DFT results

1. silicon solute at the Σ11[1-10](113) symmetrical tilt grain boundary in face-centered cubic copper, solute at its minimum-energy site, area per solute 0.85 nm²: r²SCAN distance from the Si solute to the nearest Cu atom 2.36 Å, Bader charge of the silicon solute 0.13 e, Voronoi atomic volume of segregated Si 11.6 Å^3